Calculated properties

Calculations on In3GaN4 [Cm] with HSE06 yield a computed minimum direct band gap of 1.06 eV, a density of 6.79 g/cc and an energy above the lowest-energy combination of other phases of 102 meV/atom.
With HSE06, we obtain for ScErO3 [Pnma] a formation energy from the elements of -3.72 eV per atom.
Calculations on NaV3O7 [Pnma] with r2SCAN (remark: the magnetic order is undecided) yield a net spin moment of 0.18 Bohr magnetons per atom.
Calculations on an IrSc2(110) slab [Fd-3m] with r2SCAN yield a surface energy per unit area of 1.52 J m-2.
Calculations on Ti3MoGa2 [Cmmm] with r2SCAN yield a volume per atom of 15.6 Å³/atom.
Calculations on GaFe2Y [Pmma] with r2SCAN yield a volume per atom of 17.1 Å³/atom.
With r2SCAN, we obtain for ZnNi3Ti2 [P-3m1] (remark: the magnetic order is undecided) a net spin moment of 0.00 Bohr magnetons per atom.
Calculations on Bi5Pd6Ca3 [Immm] with r2SCAN yield a net spin moment of 0.00 Bohr magnetons per atom.